Calculated properties

surface obtained by adding 10.2 Cl atoms per nm² to pristine Si(100) with tilted dimers in p(2×2) order, one impact of a neutral 35 eV Ar atom, straight down the normal, aimed 1.55 Å off the Cl atom sitting 0.7 Å below the top and 1.81 Å off the Cl atom sitting 1.9 Å below the top, slab at 0 K, at the point of strongest force on the projectile by r2SCAN+rVV10 on r2SCAN geometries (remark: not checked against measurements; one trajectory, not a mean) -> potential energy U, with U = 0 for the slab at rest and the projectile infinitely far away 8.70 eV